DFT results

| Compound | Symmetry | Case | Functional | Remark | Result |
|---|---|---|---|---|---|
| (110)-oriented FeAuSb$_4$ surface | P2/m | 6.3 Å thick layer | PBEsol | - | density of states within about 0.2 eV of the Fermi energy 0.414 states/eV per atom |
| MgZrRhAl | F$\bar{4}$3m | point defect Hg$_{Al}$, 1 out of 8 | r2SCAN | - | substitutional energy 1.36 eV |
| ThP$_2$S$_6$ | P4$_2$/m | neutral point defect V$_{S}$ (2-fold site), 36-atom supercell, elemental reference states | AM05 | doubtful: it includes the strain energy of another functional's geometry | E$_{form}$ 1.09 eV |
| Sb$_2$S$_3$ | P2$_1$/c | sheet, 1-layer slab | r2SCAN+D3(BJ) | - | E$_{vac}$ − E$_{CBM}$ 3.50 eV |
| Sc$_7$Te | Cmcm | point defect Br$_{Te}$, 1 out of 4 | r2SCAN | - | density of states within about 0.4 eV of the Fermi energy 1.183 states/eV per atom |
| VB$_2$ | P$\bar{3}$m1 | point defect F$_{B}$, 1 out of 36 | optB88-vdW | - | density of states within about 0.4 eV of the Fermi energy 0.424 states/eV per atom |
| (10$\bar{1}$0)-oriented Ti$_6$Pb$_2$O surface | P$\bar{3}$m1 | 20.6 Å thick layer | HSE06 | - | density of states within about 0.2 eV of the Fermi energy 0.611 states/eV per atom |
| ScZrZn2 | Cmcm | (010) surface, 14.0 Å film | r2SCAN+D3(BJ)-ATM | - | density of states within about 0.2 eV of the Fermi energy 0.821 states/eV per atom |
| Fe$_2$Co$_3$ | - | (0001) film, ~8 Å thick ({111} of the parent cubic lattice), outermost Co replaced by Mn | r2SCAN | - | vacuum work function 3.55 eV |
| (001)-oriented SrRuPb$_2$O$_6$ surface | P2$_1$/c | 4.1 Å thick layer | vdW-DF-cx | - | valence band maximum below the vacuum level 4.01 eV |
| Bi$_3$SbO$_2$S$_4$ | Cm | - | r2SCAN | - | E$_{form}$ -0.69 eV atom⁻¹ |
| Ti4Nb3N7 | C2/m | neutral N vacancy (site 1 of 4), 42-atom cell | PBEsol | - | density of states within about 0.4 eV of the Fermi energy 0.417 states/eV per atom |
| La$_2$Cu$_3$Ga$_4$Ge | P$\bar{4}$m2 | neutral point defect V$_{Cu}$ (4-fold site), periodic cell with 40 atoms | HSE06 | - | density of states within about 0.4 eV of the Fermi energy 0.319 states/eV per atom |
| Sr$_4$FePtO$_8$ | Cmmm | - | r2SCAN | - | V/N 13.7 Å³/atom |
| Zr3PtNi2Zn3 | P31m | neutral Zr vacancy, 27-atom cell | PBEsol | - | density of states within about 0.4 eV of the Fermi energy 0.704 states/eV per atom |
| Al$_6$PAs$_5$ | P$\bar{4}$m2 | neutral point defect V$_{As}$ (site 1 of 3), periodic cell with 48 atoms | PBEsol+D3 | - | maximum spin magnetic moment on a single atom 0.175 μ_B |